Simulation summary

When the reaction Si-O-H* + SiH(NMe2)3 → Si-O-SiH(NMe2)2* + HNMe2 (next cycle's ligand exchange; following O-H* + SiCl4 → O-SiCl3* + HCl and then O-SiCl3* + H2O → O-SiCl2(OH)* + HCl and then O-SiCl2(OH)* + H2O → O-SiCl(OH)2* + HCl and then O-SiCl(OH)2* + H2O → O-Si(OH)3* + HCl; the grafted Si is bonded to one O of the surface) on (101) surface of α-cristobalite SiO2 with 4.9 Q³ silanols per nm² (in-plane supercell area of 1.63 nm²) is calculated with HSE06-D3(BJ)//r²SCAN+rVV10 (remark: not checked against measurements), the adsorption energy prior to reaction (negative values indicate binding) is -1.16 eV, the ΔE_rxn (separated reactants → separated products) is -1.02 eV, the reaction energy from separated reactants to separated products at the most favorable site found is -1.17 eV, the ΔE (separated reactants → adsorbed products, before desorption) is -1.30 eV and the desorption energy of the gas-phase product is 0.28 eV.